DFT results

Task: estimate the LDA result for TiAl (P-3m1).
Answer: average DOS within approximately ±0.2 eV of the Fermi level 0.737 states/eV per atom and avg. Fermi velocity vF 3.739 10⁵ m/s

Task: estimate the PBE result for Mo2Ta (No. 139).
Answer: average DOS within approximately ±0.2 eV of the Fermi level 0.437 states/eV per atom and avg. Fermi velocity vF 7.728 10⁵ m/s

Q: What does r²SCAN give for Cu2MoTi (No. 47)?
A: The average DOS within approximately ±0.2 eV of the Fermi level is 1.006 states/eV per atom, the avg. Fermi velocity vF is 3.416 10⁵ m/s, the Voigt–Reuss–Hill shear modulus is 47.31 GPa, the Young's modulus E in the Hill approximation is 130.2 GPa, the direction-averaged Drude plasma frequency is 5.669 eV and the directionally averaged resistivity–mean free path product is 6.724 10⁻¹⁶ Ω m².

Q: What does PBE give for B2 MgLa (Pm-3m) (-2% uniaxial strain along [001])?
A: The average DOS within approximately ±0.2 eV of the Fermi level is 0.983 states/eV per atom, the avg. Fermi velocity vF is 3.702 10⁵ m/s, the total energy per atom referenced to zero strain is 1.163 meV per atom and the uniaxial stress (+ tensile, − compressive) is -0.654 GPa.

Q: What does PBE give for CrB-type CaSi (Cmcm)?
A: The average DOS within approximately ±0.2 eV of the Fermi level is 0.451 states/eV per atom and the avg. Fermi velocity vF is 3.733 10⁵ m/s.

Q: What does r²SCAN give for CoMo2Ni (No. 47)?
A: The average DOS within approximately ±0.2 eV of the Fermi level is 0.747 states/eV per atom, the avg. Fermi velocity vF is 3.571 10⁵ m/s, the direction-averaged Drude plasma frequency is 5.790 eV and the directionally averaged resistivity–mean free path product is 8.573 10⁻¹⁶ Ω m².

Q: What does LAK give for ThCr2Si2-type Co2ScSi2?
A: The average DOS within approximately ±0.2 eV of the Fermi level is 0.361 states/eV per atom.

Task: estimate the PBEsol result for IrPt2Rh (No. 156).
Answer: average DOS within approximately ±0.2 eV of the Fermi level 1.431 states/eV per atom, avg. Fermi velocity vF 3.490 10⁵ m/s, Voigt–Reuss–Hill shear modulus 109.6 GPa, Young's modulus E in the Hill approximation 293.8 GPa, elastic stiffness coefficient c11 508.1 GPa and elastic stiffness coefficient c12 218.9 GPa

Task: estimate the r²SCAN result for LaZn (No. 221).
Answer: average DOS within approximately ±0.2 eV of the Fermi level 1.011 states/eV per atom, avg. Fermi velocity vF 4.050 10⁵ m/s, direction-averaged Drude plasma frequency 4.761 eV and directionally averaged resistivity–mean free path product 12.07 10⁻¹⁶ Ω m²

Task: estimate the PBEsol result for B2C2La (No. 127).
Answer: average DOS within approximately ±0.2 eV of the Fermi level 0.197 states/eV per atom, Voigt–Reuss–Hill shear modulus 121.7 GPa, Young's modulus E in the Hill approximation 295.8 GPa, elastic stiffness coefficient c11 438.1 GPa, elastic stiffness coefficient c12 179.1 GPa and elastic stiffness coefficient c13 57.99 GPa

Q: What does LDA (VWN) give for HfWVC2 (R3m)?
A: The average DOS within approximately ±0.2 eV of the Fermi level is 0.324 states/eV per atom.

Task: estimate the PBEsol result for RhO2 (P42/mnm).
Answer: average DOS within approximately ±0.2 eV of the Fermi level 0.594 states/eV per atom, direction-averaged Drude plasma frequency 3.742 eV, basal-plane Drude plasma energy ħω_p 3.900 eV, c-axis unscreened plasma energy 3.403 eV, directionally averaged resistivity–mean free path product 11.05 10⁻¹⁶ Ω m² and basal-plane ρλ 10.69 10⁻¹⁶ Ω m²